DFT results

r²SCAN gives a Ga DB backed by three N atoms near the interface of SiO₂ with the polar faces of Al₀.₂₅Ga₀.₇₅N (0.6 Å into the Al0.25Ga0.75N from interface 1, the metal face, (0001), of Al0.25Ga0.75N against SiO2, total charge 0, reaction: Ga• + H2O → Ga-OH + H) (remark: one path at one site in one model; the released atom ends up bonded, not free; may include a change elsewhere in the stack; the reactants have a lower arrangement; the products have a lower arrangement; not checked against measurements) an energy of reaction (final minus initial state) of 1.54 eV.